{"formula": "InNbO₄", "sg": "P2/c, monoclinic", "case": "Cr_In, 1 out of 4", "xc": "r2SCAN+rVV10", "net spin moment of the cell [μB]": 3, "largest spin moment on one atom [μB]": 2.591}
{"formula": "BaH₂TeO₂F₄", "sg": "Pmn2₁, orthorhombic", "case": "Sb_Te, 1 out of 4", "xc": "r2SCAN+D3(BJ)", "net spin moment of the cell [μB]": 1, "largest spin moment on one atom [μB]": 0.191}
{"formula": "Ga3AlN3P", "sg": "Pm", "case": "Zn substituting for Ga (site 1 of 3), 1 in 12", "xc": "DFT-r2SCAN", "remark": "doubtful", "net spin moment of the cell [μB]": 0.259, "largest spin moment on one atom [μB]": 0.038}
{"formula": "cubic Y2O3", "sg": "Ia-3", "case": "Na substituting for Y (site 1 of 2), 1 in 16", "xc": "rev-vdW-DF2", "net spin moment of the cell [μB]": 1.999, "largest spin moment on one atom [μB]": 0.129}
{"formula": "zinc-blende AlAs", "case": "Sn_Al, 12.5% Sn-doped", "xc": "DFT (LDA)", "remark": "doubtful", "net spin moment of the cell [μB]": 0.000, "largest spin moment on one atom [μB]": 0.000}
{"formula": "HfAuAl", "sg": "F4̄3m, cubic", "case": "Hfᵢ[0], cell size N_atoms = 48", "xc": "DFT-PBEsol", "remark": "doubtful: the moment doesn't fit the electron count, so bands are partly filled on this k-mesh", "net spin moment of the cell [μB]": 2.75, "largest spin moment on one atom [μB]": 0.834}
{"formula": "La₃Y₂LuO₉", "sg": "P3m1, trigonal", "case": "N_O (next to 2 La, 1 Lu and 1 Y), 11.1% N-doped", "xc": "TASK", "net spin moment of the cell [μB]": 1}
{"formula": "keatite (SiO₂)", "case": "Ag_Si (site 1 of 2), 1 out of 12", "xc": "DFT-r2SCAN", "net spin moment of the cell [μB]": 1, "largest spin moment on one atom [μB]": 0.248}
{"formula": "In₂S₃", "sg": "R3̄c, rhombohedral", "case": "Se_In, 6.25% Se-doped", "xc": "DFT-PBEsol", "remark": "doubtful", "net spin moment of the cell [μB]": 0.466, "largest spin moment on one atom [μB]": 0.113}
{"formula": "NaLiTe", "sg": "P6̄2m, hexagonal", "case": "Bi_Te (next to 6 Li and 3 Na), 11.1% Bi-doped", "xc": "DD-RSH-CAM", "net spin moment of the cell [μB]": 1, "largest spin moment on one atom [μB]": 0.321}
{"formula": "CuIn₅S₄Se₄", "sg": "P4̄2m, tetragonal", "case": "V_In[0] (next to 2 S and 2 Se), cell size N_atoms = 28", "xc": "DFT-r2SCAN", "net spin moment of the cell [μB]": 3, "largest spin moment on one atom [μB]": 0.413}
{"formula": "anticotunnite Li₂O", "case": "P_O, 25% P-doped", "xc": "DFT-HSE06", "remark": "doubtful", "net spin moment of the cell [μB]": 0.200, "largest spin moment on one atom [μB]": 0.094}